First-principles data

We ran r²SCAN on LaZr3Si4 (Pm) (-0.75% biaxial strain in the (001) plane) and found that its longest Si–X distance (X = first-shell neighbor) is 3.192 Å and its lattice strain perpendicular to the (001) planes is 0.713 %.